## VSrN<sub>2</sub> (space group P2<sub>1</sub>/c), (110)-oriented surface, outermost layer a half layer of V<sub>2</sub>N<sub>4</sub>, subsurface SrV
r²SCAN results
surface energy σ: 1.18 J/m^2

## CuAl<sub>0.1</sub>Sc<sub>0.9</sub>O<sub>2</sub> (space group R-3m), random alloy
r²SCAN results
energy of mixing: 13.8 meV atom⁻¹
interaction parameter Ω: 0.614 eV per shared site
theoretical density: 4.64 g cm⁻³
relative volume deviation from Vegard's law: 0.0 %

## pyrochlore Lu2Ti2O7 (space group Fd-3m), neutral O vacancy, site 48f at 0.42 0.12 0.12, O-rich
r²SCAN results
E<sub>f</sub>: 5.17 eV

## SnBe<sub>2</sub>GeP<sub>4</sub> (space group I-4), (001)-oriented surface, outermost layer a half layer of BeSn, subsurface 2 P, from the bulk band edges
HSE06 results
E<sub>vac</sub> − E<sub>VBM</sub>: 4.79 eV

## CuBaSeF (space group P4/nmm), V<sub>F</sub>
DD-RSH-CAM results
(0/+) charge transition level above the VBM: 2.27 eV
(0/+) charge transition level below the CBM: 1.15 eV

## MgAs<sub>4</sub> (space group P4<sub>1</sub>2<sub>1</sub>2), Si<sub>As</sub>, Wyckoff position 8b at (0.07, 0.68, 0.8), most favourable chemical potential limit for the defect
r²SCAN with HSE06 band edges results
formation energy for E<sub>F</sub> in the middle of the band gap: 0.77 eV

## Ag2CuAsS4 (space group I-4), (110) surface, ending in half a plane of AgCu over S
r²SCAN results
outward displacement of the outermost Cu atoms relative to the slab centre: -0.96 Å
outward displacement of the outermost Ag atoms relative to the slab centre: -0.73 Å

## Sc<sub>7</sub>Te (space group Cmcm), neutral V<sub>Sc</sub>, 8f site at (0, 0.48, 0.11), Sc-rich conditions
r²SCAN results
remark: ends as Te on Sc's site beside a vacancy of Te
formation energy without structural relaxation: 2.00 eV
change in net magnetisation: 3.6 μB

## dicalcium stannate (space group Imma), V<sub>O</sub>, 8h position, fractional coordinates 0, 0.04, 0.25
r²SCAN with HSE06 band edges results
remark: further charges may be stable
N<sub>unpaired</sub> (q = +2): 0.00
N<sub>unpaired</sub> (q = +1): 1
N<sub>unpaired</sub> (q = 0): 0.00

## YSr<sub>2</sub>SbO<sub>6</sub> (space group Fm-3m)
r²SCAN results
nearest-neighbour Sb–O distance: 1.97 Å
nearest-neighbour Y–O distance: 2.19 Å
nearest-neighbour Sr–O distance: 2.94 Å

## GaAlF6 (space group R-3), Mg on Ga's site
r²SCAN with HSE06 band edges results
remark: further charges may be stable
ZPL position for electron capture by a center of charge 0: 5.71 eV
relaxation energy for electron capture in charge state 0: 2.17 eV
⟨ħω⟩ (e⁻ capture, initial q = 0): 53 meV
lower limit of the Huang-Rhys parameter for electron capture at q = 0: 40.8
classical energy barrier to non-radiative electron capture by the defect in charge state 0: 1.45 eV
emission maximum assuming radiative electron capture by a center of charge 0: 3.54 eV

## bismuth orthotantalate (space group Pnc2), (010)-oriented surface, outermost layer O, subsurface O and BiTa, from the bulk band edges
HSE06 results
E<sub>vac</sub> − E<sub>VBM</sub>: 7.41 eV

## Hf<sub>2</sub>CN<sub>4</sub> (space group P-3m1), Si<sub>N</sub>, Wyckoff site 2c, atomic coordinates 0, 0, 0.15
r²SCAN with HSE06 band edges results
remark: further charges may be stable
(+/3+) charge transition level above the VBM: 1.11 eV
(+/3+) charge transition level below the CBM: 2.43 eV
(0/+) charge transition level above the VBM: 2.05 eV
(0/+) charge transition level below the CBM: 1.50 eV
(-/0) charge transition level above the VBM: 2.19 eV
(-/0) charge transition level below the CBM: 1.36 eV

## CuLiO (space group I4/mmm), Zn<sub>Cu</sub>
r²SCAN with HSE06 band edges results
(0/+) charge transition level above the VBM: 1.59 eV
(0/+) charge transition level below the CBM: 0.70 eV
(-/0) charge transition level above the VBM: 1.97 eV
(-/0) charge transition level below the CBM: 0.32 eV

## SnSr<sub>6</sub>O<sub>8</sub> (space group Fm-3m), La<sub>Sr</sub>
HSE06 results
remark: further charges may be stable
(0/+) charge transition level above the VBM: 3.93 eV
(0/+) charge transition level below the CBM: 0.04 eV

## Cu<sub>2</sub>SiTe<sub>3</sub> (space group Imm2), (011)-oriented surface, outermost layer a half layer of Cu, subsurface Te and Cu
r²SCAN+rVV10 results
workfunction: 4.18 eV

## chalcopyrite copper aluminium disulphide, S<sub>Al</sub>
HSE06 results
(3-/2-) charge transition level above the VBM: 2.37 eV
(3-/2-) charge transition level below the CBM: 0.79 eV

## tetragonal tungstia (space group P4/ncc), V<sub>O</sub>, growth environment most conducive to this defect, lattice site 4c (0.25, 0.25, 0.5)
r²SCAN with HSE06 band edges results
remark: further charges may be stable; The perfect crystal gains by a distortion that a defect or a carrier set off in the larger supercell, so it is probably unstable at 0 K, and these numbers are for the undistorted form
formation energy for E<sub>F</sub> in the middle of the band gap: -2.22 eV

## ErCsSiS<sub>4</sub> (space group P2<sub>1</sub>2<sub>1</sub>2<sub>1</sub>), (011)-oriented surface, outermost layer S (out of 3 S), subsurface a half layer of Er, S, Si, 2 S (out of 3 S) and Cs, from the bulk band edges
r²SCAN+rVV10 results
remark: 4f levels left out
E<sub>vac</sub> − E<sub>VBM</sub>: 6.04 eV

## Bi<sub>2</sub>SO<sub>10</sub>Te<sub>2</sub> (space group C2/c), N<sub>O</sub>, Wyckoff site 8f, x = 0.2, y = 0.39, z = 0.01
HSE06 results
(-/3+) charge transition level above the VBM: 1.76 eV
(-/3+) charge transition level below the CBM: 3.18 eV

## Ca3AlSb3 (space group Pnma), (100) surface, ending in Sb over Ca, from the bulk band edges
HSE06 results
E<sub>vac</sub> − E<sub>VBM</sub>: 3.74 eV

## ordered In<sub>0.5</sub>Ga<sub>1.5</sub>O<sub>3</sub> (space group P-1), (011)-oriented surface, outermost layer Ga, subsurface O
r²SCAN results
height of occupied surface states above the valence-band maximum (VBM): 0.43 eV
tensile surface stress τ averaged over in-plane directions: -2.6 N/m

## Sr2TmSbO6 (space group P21/c), (010) surface, ending in O over O and SrO
r²SCAN results
surface energy σ: 1.47 J/m^2

## NbHf<sub>3</sub>O (space group Pm-3m), (111)-oriented surface, outermost layer a half layer of O, subsurface Hf<sub>3</sub>Nb
r²SCAN results
outward displacement of the outermost O atoms relative to the slab centre: -0.20 Å